Calculated properties

| formula | space group | system | functional | remark | transition level above valence band (0/-1) [eV] | pressure coefficient of the transition level's height above the valence band (0/-1) [meV/GPa] | pressure coefficient of the transition level's depth below the conduction band (0/-1) [meV/GPa] |
|---|---|---|---|---|---|---|---|
| 4H-silicon carbide | P6₃mc | Cᵢ-As(Si) pair, energetically preferred configuration in each charge state | HSE | not checked against measurements | 2.14 | 3 | -1 |